Calculated properties

[rev-vdW-DF2] Ag2In3 [C2/m]: theoretical energy band gap = 0.00 eV
[HSE] BeHgZn3Te5 [Imm2], (100) surface, 8.5 Å film: theoretical energy band gap = 2.03 eV